First-principles data

Calculations on ordered Na0.5Li0.5TiO2 (C2/m, No. 12) with PBEsol yield a D(E) averaged from about 0.4 eV below to about 0.4 eV above EF of 0.468 states/eV per atom.
Experimentally, ZnO (P63mc) has an ionisation energy of 7.47 eV (valence band maximum relative to vacuum). With vdW-DF-cx, we obtain for a rock-salt zinc monoxide(001) slab (19.2 Å thick film) an ionisation energy of 4.90 eV.